A free-standing 2D crystal of Se3TeW2 [Pm] (1 monolayer) was studied in SOGGA (remark: doubtful), where its ionization potential (IP) equals 4.97 eV.

Within HISS, a thin film exposing the (100) face of BaSe4TiZn (thickness ≈ 12 Å, indices referred to the ordered cell) is found to have an ionization potential (IP) of 6.66 eV.

the (100) AlInSb2 surface [P-4m2] (film 20.2 angstroms in thickness) was studied in DFT-PBEsol, where its ionization potential (IP) equals 4.61 eV.

Within DFT-PBEsol, the (11-20) surface of LaPbSbO6 [P312] (10.9 Å film) is found to have an ionization potential (IP) of 6.87 eV.

Within LAK, the (010) GaNOZn surface [Pmc2_1] (film 16.7 angstroms in thickness) is found to have an ionization potential (IP) of 5.95 eV.

Within DFT-r2SCAN, the (100) monoclinic Lu2O3 surface [C2/m] (film 11.2 angstroms in thickness) is found to have an ionization potential (IP) of 5.46 eV.

A sheet of Li2HfCl6 was studied in DFT-HSE06, where its ionization potential (IP) equals 9.11 eV.

Within HSE06+D3, a sheet of PbMnBr4 [P2/m] (3 layers) is found to have an ionization potential (IP) of 7.23 eV.

The (010) surface of Cs2BaSn2S4 [C2/m] (6.2 Å film) was studied in DFT (LDA), where its ionization potential (IP) equals 4.41 eV.

Within DFT-HSE06, the (110) BrI2Na3 surface [I4/mmm] (film 9.4 angstroms in thickness) is found to have an ionization potential (IP) of 6.76 eV.

Within r2SCAN+D3(BJ)-ATM, the (100) AgBiCl6Rb2 surface [I4/m] (film 7.3 angstroms in thickness) is found to have an ionization potential (IP) of 6.56 eV.

Within HSE12s, the (110) surface of HC2N3 [Cmc21] (11.6 Å film) is found to have an ionization potential (IP) of 7.61 eV.

Within DFT-HSE06, the (100) GaLaO4Sr surface [I4mm] (film 9.6 angstroms in thickness) is found to have an ionization potential (IP) of 5.30 eV.

Within DFT-HSE06, the (11-20) surface of In2Ga2N3As [P3m1] (5.3 Å film) is found to have an ionization potential (IP) of 5.49 eV.

The (11-20) surface of Ga4NP2Sb [P3m1] (7.6 Å film) was studied in DFT-PBEsol, where its ionization potential (IP) equals 4.92 eV.

Within r2SCAN+rVV10, the (11-20) AcO6ScTe surface [P312] (film 8.0 angstroms in thickness) is found to have an ionization potential (IP) of 6.83 eV.